DFT results

We ran PBE0-D3(BJ)//ωB97X-D3(BJ) on the product-complex minimum on the gas-phase potential energy surface for the protolysis Ru(OH)2F3 + H2O → Ru(OH)3F2 + HF (total electron spin 1/2) (remark: not checked against measurements) and found that its relative enthalpy ΔH at 298 K (isolated reactants taken as zero) is -79.7 kJ mol⁻¹.
When Ti2AlC (P63/mmc) (MAX-phase structure, in tension along [0001], other stresses relaxed) is calculated with r2SCAN, the true stress σ at a tensile strain of 1% is 2.69 GPa, the true stress σ at a tensile strain of 2.5% is 6.53 GPa, the true stress σ at a tensile strain of 5% is 12.3 GPa, the true stress σ at a tensile strain of 7.5% is 17.0 GPa, the true stress σ at a tensile strain of 10% is 20.7 GPa and the true stress σ at a tensile strain of 12.5% is 23.5 GPa.
When gaseous Mg(OH)(hfac)⁺ (doublet, cation of: (hexafluoroacetylacetonato)(hydroxo)magnesium) is calculated with ωB97X-D3(BJ), the Mg partial atomic charge (Hirshfeld) is 0.79 e, the q_Hirshfeld(OH) is -0.35 e, the Hirshfeld charge on the hexafluoroacetylacetonate (hfac) ligand is 0.56 e, the Hirshfeld Nα − Nβ for the Mg atom is 0.01, the Hirshfeld spin on the coordinated OH group is 0.00 and the hfac ligand Hirshfeld spin population is 0.99.
We ran RPBE on rescaled r2SCAN geometries on a suspended (110)-oriented film, 1.74 nm in thickness, of tantalum carbide (Fm-3m, No. 225) (number of atomic layers N = 11) (remark: this method missed its lab check on elements' work functions) and found that its WF is 3.88 eV.
When silicon-doped Hf0.25Zr0.75O2, monoclinic P21/c polymorph, 6.25% cation-site doping (zero pressure, one Zr23Hf7Si2O64 SQS) is calculated with PBEsol (remark: not checked against measurements), the shortest axis of the pseudocubic unit cell is 5.134 Å, the intermediate edge length of the pseudocubic cell is 5.150 Å and the max(apc, bpc, cpc) is 5.340 Å.
We ran rev-vdW-DF2 on the band of the antisymmetric C-H stretch of CH3 bonded to Si (6 modes per cell) at the reacting site after the step SiMe3(NMe2) → SiMe3* + NMe2* on bare Rh(111) surface (A_cell = 1.0 nm²) (remark: the product may have lower forms) and found that its avg. bond length (stretching bonds) is 1.104 Å.
We ran PW6B95-D3(BJ)//ωB97X-D3(BJ) on the gas-phase ligand-exchange reaction NbF5 + SiCl(CH3)3 → NbClF4 + SiF(CH3)3 (remark: not checked against measurements) and found that its enthalpy barrier at 298 K with respect to the free reactants on the singlet potential energy surface is 37.4 kJ mol⁻¹.
We ran HSE06 on r2SCAN geometries on tellurium-doped InSb (F-43m) with a dopant concentration of 9.0×10²⁰ atoms/cm³ (6.25% of the antimony replaced) (neutral dopants in a periodic supercell, lattice constants fixed at the undoped r2SCAN+rVV10 values, without SOC) (remark: not checked against measurements) and found that its VBM energy of the doped crystal relative to the pristine VBM, after alignment at the host cores is -0.113 eV, its unfolded spectral weight of the valence band maximum is 98 %, its Te-projected weight of the valence-band edge is 3.1 %, its dopant-induced CB edge shift (host-core reference) is -0.149 eV, its conduction-band-edge spectral weight after doping is 99 % and its fraction of the conduction band edge state on tellurium is 2.4 %.
When an added N atom (bonded to 2 H at 1.01 Å and 1 C at 1.43 Å; 0.6 Å into the amorphous SiO2 from the interface at the Si face (0001) of 4H-SiC) at a regular C-C bond with added NH (charge 0; 0.1 Å into the 4H-SiC from the interface at the Si face (0001) of 4H-SiC) in a stack of SiO2/4H-SiC (polar faces, model 4) is calculated with HSE06 ΔSCF (remark: atoms' shifts narrowly missed their lab check; one small model of the interface; a bond of the stack has broken; the named bond stays whole, and another breaks), the N 1s XPS peak position in binding energy (4H-SiC VBM at zero, calibrated to one measured peak) is 396.68 eV.
When a surface Hf atom (bonded to 4 O and 2 F, and to O of the adsorbate; 1.0 Å below the adsorbate-free surface's top heavy atom) beside intact adsorbed acetic acid on monoclinic HfO2(001) after fluorination, with 7.6 F atoms/nm² in bridge sites (0.95 nm⁻² coverage) is calculated with HSE06 ΔSCF on r2SCAN+rVV10 geometries (remark: its lab check passed, but had no case like this; one of several forms of this termination; the surface is metastable, as it has a lower form; less sure for a transition metal in a compound), the hafnium 4f7/2 core-electron binding energy shift (ΔCEBE) from the same level in the substrate is 0.31 eV.
We ran PBEsol + dilute-defect thermodynamics on a Si-on-W antisite defect in tungsten disilicide (I4/mmm, No. 139) (remark: not checked against measurements; may not be converged with the cell's size) and found that its apparent defect formation energy at 300 °C, stoichiometric composition is 3.83 eV, its effective defect formation energy E_f,eff from the local Arrhenius slope of concentration at 300 °C, off-stoichiometric with 0.2 at.% excess Si is 0.83 eV and its effective defect formation energy E_f,eff from the local Arrhenius slope of concentration at 300 °C, off-stoichiometric with 0.2 at.% excess W is 8.72 eV.
We ran TASK on r2SCAN+rVV10 geometries on a shorted Hf0.5Zr0.5O2-based FeCAP (Pca21 phase, (111) orientation) with Pt(111) electrodes (6 cation planes thick, ordered alloy, fcc Pt strained to fit the film, abrupt single-domain model, polarization counted from cubic fluorite, with Nb in place of all the outermost cations and 1/2 O added for each outermost cation at its top interface, at the bottom electrode) (remark: the same calculation in r2SCAN+rVV10 missed its lab check; an electrode reconstructed; rough, as the potential in the film isn't linear; includes any change in the interface's bonding) and found that its n-type Schottky barrier for P away from the electrode relative to P toward it is 0.10 eV.
We ran PBEsol on HSE06 geometries on a Si dangling bond (backed by three Si, a centre of the Pb family) with B in place of the Si (charge -1; spin moment 1 μB; 1.1 Å into the Si from the interface; nearest its centre are B at 0.0 Å, Si at 1.9 Å and Si at 2.0 Å) in a stack of SiO2/Si(001) (model 3) (remark: atoms' shifts narrowly missed their lab check; one small model of the interface) and found that its defect-induced Si 2p BE shift in the initial-state approximation (one atom, 3.6 Å from the defect center) is -0.27 eV, its defect-induced initial-state Si 2p binding-energy shift averaged over 2 atoms 3.7 Å from the defect center is -0.27 eV, its defect-induced Si 2p BE shift in the initial-state approximation (one atom, 3.9 Å from the defect center) is -0.23 eV, its defect-induced Si 2p BE shift in the initial-state approximation (one atom, 4.0 Å from the defect center) is -0.27 eV, its initial-state O 1s core-electron binding energy shift (ΔCEBE) induced by the defect on one atom lying 4.1 Å from its centre, the lower in value of 2 classes at that radius is -0.31 eV and its initial-state contribution to the defect-induced O 1s binding-energy shift ΔEB of an individual atom 4.1 Å from the defect center (algebraically higher of 2 distinct shifts at that distance) is -0.22 eV.
We ran HSE06 on an Al atom (bonded to 4 N at 1.89 to 1.91 Å; 3.3 Å from the defect's centre; 3.3 Å into the Al0.25Ga0.75N from the interface at the metal face (0001) of Al0.25Ga0.75N) at interstitial H (charge +1; 1.4 Å into the Al0.25Ga0.75N from the interface at the metal face (0001) of Al0.25Ga0.75N) in a stack of polar-oriented Al0.25Ga0.75N with Si3N4 overlayers (remark: one small model of the interface) and found that its ground-state IAO charge of Al is 1.09 e.
When lone zirconium atom on a free-standing one-layer 1H-MoTe2 membrane with one vacant Te column (two Te atoms missing) (at its landing site) is calculated with r2SCAN+rVV10, the QTAIM charge of Zr is 1.16 e, the Hirshfeld moment on Zr is 0.00 Bohr magnetons, the total magnetisation is 0.0 Bohr magnetons and the shortest Zr–Mo interatomic distance is 2.64 Å.
When a gain peak (mostly the O-H stretch of hydrogen-bonded OH bonded to Ga and In) in the infrared difference spectrum (after less before, reacting groups only, field normal to the surface, 20 cm-1 line width) of the step O-H* + TiCl4 → O-TiCl3* + HCl on a-InGaZnO4 (6.9 OH/nm²) (A_cell = 1.2 nm²) is calculated with r2SCAN+rVV10 (remark: such values missed their lab check in r2SCAN+rVV10; one small patch, and a learned potential made the glass; the product may have lower forms), the ν̃_harm is 3585 cm⁻¹.
When the reaction C2H5* → C2H4* + H* on Mo/Si-terminated tetragonal MoSi2(110) is calculated with harmonic transition-state theory on optB88-vdW//rev-vdW-DF2 (remark: the same calculation in rev-vdW-DF2 missed its lab check on barriers), the log10 of the rate constant of the forward reaction in s⁻¹ at 200 °C is 6.3, the log10 of the rate constant of the forward reaction in s⁻¹ at 300 °C is 7.5, the log10 of the rate constant of the forward reaction in s⁻¹ at 400 °C is 8.2 and the log10(k_rev/s⁻¹) at 300 °C, per site at unit coverages is 6.5.
When an isolated Cr adatom on θ-TaN (0001) whose next N sites are all taken by NH is calculated with transition-state theory on r2SCAN+rVV10 (remark: this method missed its lab check on barriers; the program warned about an electronic state; the slab's magnetism may be an artefact; an idealized termination; the prefactor is assumed, and may be tenfold off), the k_hop per path along the easiest direction (T = 25 °C) is 2e-05 s⁻¹, the k_hop per path along the easiest direction (T = 100 °C) is 0.082 s⁻¹, the k_hop per path along the easiest direction (T = 250 °C) is 1200 s⁻¹ and the k_hop per path along the easiest direction (T = 400 °C) is 250000 s⁻¹.
When aluminum-doped ZnSe (F-43m) with a dopant concentration of 6.9×10²⁰ atoms/cm³ (3.12% of the zinc replaced) (non-SOC calculation, ordered array of neutral impurities, host at its undoped r2SCAN lattice constants) is calculated with r2SCAN (remark: not checked against measurements), the theoretical band gap Eg of the undoped host is 1.851 eV.
When the reaction 3 Al(CH3CH(CH2)CH3)3(g) + Ni(CH2CHCH2)Cp(g) → NiAl(s) + Al(CH3CH(CH2)CH3)2Cp(g) + Al(CH3CH(CH2)CH3)2(CH2CHCH2)(g) + 5 CH3C(CH2)CH3(g) + 5/2 H2(g) is calculated with rev-vdW-DF2 (remark: this method missed its lab check, putting depositions too far uphill), the ΔE_elec of reaction is 1.30 eV, the thermodynamic driving force as ΔG of reaction at 200 °C, each gas at 1 bar is -3.28 eV, the thermodynamic driving force as ΔG of reaction at 300 °C, each gas at 1 bar is -4.09 eV and the thermodynamic driving force as ΔG of reaction at 400 °C, each gas at 1 bar is -4.91 eV.
When Co substituting for Al at the Σ5 (310)[001] symmetric tilt grain boundary in θ-CuAl2 (2.2 solute atoms per nm²) is calculated with LAK + Landauer transport (remark: the same calculation in r2SCAN missed its lab check on pure metals' clean boundaries; may include another fault beside the boundary; may not be converged), the impurity-induced excess boundary resistance (resistance × area) is 0.232 fΩ m², the RA is 0.756 fΩ m², the mean electron reflectivity is 40.7 % and the ballistic Landauer conductance per unit area is 0.5384 ×10¹⁵ S/m².
When wurtzite Al0.67Sc0.33N with Ca on 8.33% of the cation sites and Ti on 8.33% of the cation sites (stress-free, one quasi-random Al24Sc16Ti4Ca4N48 cell, single domain) is calculated with r2SCAN (remark: not checked against measurements), the e31 is -0.63 C/m2, the e15 is -0.19 C/m2 and the thin-film piezoelectric stress constant e31,f (clamped) is -2.76 C/m2.
When an interstitial Pt atom in rhombohedral barium titanate is calculated with r2SCAN (remark: this charge state isn't settled), the platinum Bader net charge at a total defect charge of +6 is 1.26 e.
We ran rev-vdW-DF2 on the band of the Si-O stretch of OH bonded to Si (mixed with the bend of OH bonded to Si; motion of the slab's own bonds; the lower in wavenumber of 2 such; one mode per cell) at the reacting site before the step O-MoCl4* + SiH4 → O-MoHCl3* + SiH3Cl (earlier: MoCl5 binds at O-H and loses Cl as HCl) on α-cristobalite SiO2(101) slab bearing 4.9 single silanols (≡Si-OH) per square nanometer of surface (A_cell = 1.6 nm²) (remark: such values missed their lab check in r2SCAN+rVV10) and found that its ν̃_harm is 887 cm⁻¹.
We ran rev-vdW-DF2 on an ordered monolayer of the carboxylic acid C19H38O2 (R-COOH → RCOO* + ½ H2, R = octadecyl) on bare WC(0001), ending in W (5.47 × 10¹⁴ molecules/cm², 2 per cell) (remark: not checked against measurements; a carboxylate has bent over, and binds through its carbon too) and found that its energy change per molecule on reaction of the gas with the uncoated surface (negative if energy is released) is -3.54 eV and its monolayer formation energy per unit area from the uncoated surface and the gas (negative if favourable) is -19.3 eV/nm².
We ran HISS + one-dimensional multiphonon theory with HSE06 coupling on C on the O site in HZO (Pc, No. 7) (initially on an O site coordinated by 2 Hf + 2 Zr (mean bond 2.19 Å), after trapping an electron on an O site with 2 Hf + 2 Zr (mean bond 2.19 Å), magnetic moment 0 μB for q = +4 and 1 μB for q = +3, q = +3 in its metastable geometry) (remark: it has rearranged away from the named sites; the carrier changes its orbital on the way; from an extrapolated curve; near or past the s-wave limit, so it only shows fast capture; such values missed their lab check badly, and real capture can be far faster) and found that its direct NMP electron capture cross section, 300 K, charge state +4 is 9.4e-13 cm².
We ran HSE06 on r2SCAN geometries on an O atom (bonded to 2 In, 1 Ga and 1 Zn; 2.93 Å from the defect) at interstitial H (charge +1; as a hydroxyl; nearest metals Ga at 2.5 Å, In at 2.7 Å, In at 3.0 Å, Zn at 3.0 Å and Ga at 3.1 Å) in amorphous In-Ga-Zn oxide (In:Ga:Zn = 1:2:1) (remark: such values missed their lab check; a learned potential made the glass) and found that its ¹⁷O quadrupole coupling C_Q (eQV_zz/h) is -2.19 MHz.
We ran rev-vdW-DF2 on the band of the Al-O stretch of OH bonded to Al (mixed with the bend of OH bonded to Al; the 2nd highest in wavenumber of 3 such; one mode per cell) on amorphous Al2O3 with 7.2 OH per nm² (1.1 nm² cell) (remark: not checked against measurements; one small patch, and a learned potential made the glass) and found that its integrated IR absorption intensity per cell, polarised along the surface normal is 3.8 km/mol.
We ran HSE06 on r2SCAN geometries on an O atom (bonded to 3 In; to 4 In without the defect; 2.70 Å from the defect) at an O vacancy holding one H (charge -1; as H on metal; the missing O was bonded to 4 In; nearest metals In at 2.0 Å, In at 2.2 Å, In at 2.4 Å, In at 2.6 Å and Ga at 3.4 Å) in amorphous InGaO_x (In/Ga = 2/1) (remark: such values missed their lab check; a learned potential made the glass; it may ionize in a larger cell; metals trap two of the electrons, and in HSE06 such forms are almost never as stable as charge +1; includes a lasting rearrangement of the glass) and found that its ¹⁷O quadrupole coupling C_Q (eQV_zz/h) is 4.37 MHz.
We ran HSE06 ΔSCF on r2SCAN+rVV10 geometries on an O atom (in C3H9O3Ti; bonded to C and Ti; one of 2 alike) of the adsorbed product of the step O-H* + Ti(OMe)4 → O-Ti(OMe)3* + MeOH on anatase TiO2(001) hydroxylated to 4.7 terminal OH groups/nm² (0.78 nm⁻² coverage) (remark: its lab check passed, but had no case like this; the real surface's full reconstruction is left out; the product may have lower forms) and found that its O 1s binding energy (referenced to the vacuum level of the adsorbate-free surface, calibrated to one measured line) is 537.06 eV and its oxygen 1s core-electron binding energy shift (ΔCEBE) from the same level in the substrate is 1.30 eV.
When a shorted metal-insulator-metal capacitor with RhAl(110) electrodes and a wurtzite ZnO(0001) dielectric (8 cation planes thick, CsCl-type RhAl strained to fit the film, abrupt single-domain model, at the interface that the polarization points toward) is calculated with r2SCAN+rVV10 (remark: not checked against measurements; the electrode is strained by up to 6.0%), the areal density of Zn(film)–Rh(electrode) contacts is 11.1 per nm², the minimum d(Zn–Rh) across the interface (film Zn, electrode Rh) is 2.55 Å, the average Zn(film)–Rh(electrode) bond length is 2.71 Å, the areal density of Zn(film)–Al(electrode) contacts is 8.9 per nm², the minimum d(Zn–Al) across the interface (film Zn, electrode Al) is 2.78 Å and the average Zn(film)–Al(electrode) bond length is 2.82 Å.
When an interstitial O atom in zinc blende aluminum antimonide (charge-neutral) is calculated with r2SCAN (remark: rough, as an atom is too loosely held to be harmonic), the k_stretch(O–Al) for the nearest Al is 23.6 eV/Å², the k_stretch(O–Sb) for the nearest Sb is 20.1 eV/Å², the O–Sb stretching force constant for the 2nd nearest Sb atom is 1.0 eV/Å² and the bond-stretching force constant between oxygen and each of its 2nd to 3rd closest aluminum atoms is 0.2 eV/Å².